First-principles data

crystal, symmetry, system, functional, result
BaSr3Pd2Au, R3m, -, DFT (PBEsol), computed band gap 0.00 eV
1T'-TaTe2, -, "Sn_Te defect (site 1 of 3), with 2.78% tin", v2-sregTM, density of states within about 0.4 eV of the Fermi level 0.416 states/eV per atom
ordered CdS0.25Se0.5Te0.25, "R3m, rhombohedral", "neutral S_Se defect (site 1 of 2), 32-atom cell, chemical potentials of the pure elements", r2SCAN meta-GGA, defect formation energy -0.02 eV
Ba2RhAgN, "P4/mmm, tetragonal", -, mBEEF, density of states within about 0.4 eV of the Fermi level 0.388 states/eV per atom